Calculated properties

## Si (Fd-3m) with Te on 0.463% of the Si sites (2.3×10²⁰ cm⁻³), periodic array of neutral dopants, at the undoped r2SCAN lattice, no spin-orbit coupling
LAK on r2SCAN geometries results
remark: not checked against measurements
calculated host Eg without dopants: 1.137 eV

## H adatom on free-standing monolayer InSe
r2SCAN+rVV10 results
remark: the same atoms are lower as another defect; not checked against measurements
binding energy of the free neutral atom to the sheet (positive if bound): 0.63 eV

## MoO(C₂H₅)Cl₃(ads) → MoO(C₂H₄)Cl₃(ads) + H(ads) on the Mo(110) surface
harmonic transition-state theory on RPBE//rev-vdW-DF2 results
remark: only an estimate, as no saddle converged
log10 of the forward rate constant in s⁻¹ at 200 °C: 11.6
log10 of the forward rate constant in s⁻¹ at 300 °C: 11.8
log10 of the forward rate constant in s⁻¹ at 400 °C: 11.9
log10(k_rev/s⁻¹) at 300 °C, per site at unit coverages: 5.2

## La2 Zn17 in R3̄m, rhombohedral, structure optimized with r2SCAN
r2SCAN+SOC + Boltzmann transport with a constant mean free path results
remark: not checked against measurements
transverse orbital magnetoresistance ratio averaged over three axes for field times mean free path of 100 T nm: 4.0 %
transverse orbital magnetoresistance ratio averaged over three axes for field times mean free path of 1000 T nm: 100 %
relative resistivity change from orbital motion in a longitudinal magnetic field, averaged over three axes at Bℓ = 100 T nm: 2.1 %
relative resistivity change from orbital motion in a longitudinal magnetic field, averaged over three axes at Bℓ = 1000 T nm: 28 %

## pyridine adsorbed on Ge(100)-(2×1), with one H on each dimer atom, molecular adsorbate, areal density 0.78 nm⁻²
rev-vdW-DF2//r2SCAN+rVV10 results
remark: not checked against measurements
adsorbate binding energy Eb (more negative = stronger binding): -0.26 eV

## ZnInGaO4 in R3m, interstitial Mg, ordered model, charge +2
DFT (r2SCAN) results
Mg–O interatomic distance (3 closest O neighbours): 2.06 angstrom
force constant k of the Mg–O stretch (3 nearest O atoms): 2.7 eV/Å²
magnesium–oxygen separation for the 4th to 6th closest neighbouring oxygen atoms: 2.22 angstrom
k_stretch(Mg–O) for the 4th–6th nearest O: -0.2 eV/Å²
Mg–Zn interatomic distance (3 closest Zn neighbours): 2.44 angstrom
force constant k of the Mg–Zn stretch (3 nearest Zn atoms): 5.5 eV/Å²

## gaseous AlH2Et⁺, doublet, cation of: ethyldihydridoaluminium
ωB97X-D3(BJ) results
Hirshfeld charge on Al: 0.74 e
charge from Hirshfeld population analysis on each terminal H bound to the central Al: -0.08 e
ethyl ligand charge (Hirshfeld): 0.43 e
net Hirshfeld spin population at the Al site: 0.17
integrated spin density per monoatomic H ligand of the central Al (Hirshfeld partitioning): 0.03
ethyl ligand spin population from Hirshfeld analysis: 0.77

## thermal ALD of rhodium films on Rh(111) from Rh(CH₂CHCH₂)₃, with H₂ as the second reactant, doses: 10 Pa for 2 s then 100 Pa for 10 s, with 5 s purges
a mean-field microkinetic model on r2SCAN+rVV10//rev-vdW-DF2 (worse than guessing on published processes) results
remark: this model missed its lab check; the model has no sink for the precursor's carbon, so any that stays limits growth; the slab's lower magnetic state isn't used
lower limit of the ALD temperature window (scanned from 50 to 400 °C): 50 °C